Simulation summary

HSE06 gives hafnium at the strontium position (Hf_Sr) in Aurivillius-phase SrBi2Ta2O9 (#36) a closest hafnium–oxygen distance, charge state +2 of 2.11 Å and a Hf off-site displacement, q = +2 of 0.32 Å.